Simulation summary

Crystal	Case	Functional	Average Co–N(ring) bond length [Å]	Mean Co–O(hydroxido) bond length [Å]	Mean Co–O(aqua) distance [Å]	Number of hydrogen bonds accepted from the solute by outer-shell water molecules	Number of hydrogen bonds accepted from outer-sphere water molecules
aqueous [Co(C3H4N2)(OH)(H2O)4]²⁺	octahedral, singlet, ligand bound by 1 ring N, protonated at ring N; ligand, in any protonation state: imidazole	B3LYP-D4/C-PCM with 12 explicit outer waters	1.908	1.884	1.946	9	3